{"formula": "copper", "sg": "Fm-3m, No. 225", "case": "Mg_Cu–P_Cu defect pair, cell with 108 lattice sites, actual separation 3.58 Å, nominal site separation 3.57 Å, 4 mutual host neighbours", "xc": "r²SCAN", "shortest P-Cu distance [Å]": 2.51, "displacement of P off the lattice site [Å]": 0.02}